DFT results

formula & symmetry & system & method & result \\
\hline
SrPbTe$_{2}$ & R-3m & (11-20) slab, thickness t = 9.4 Å & PBE & theoretical smallest direct gap 1.773 eV \\
In$_{8}$P$_{6}$AsSb & Cm & - & PBE & energy of formation -0.20 eV/atom \\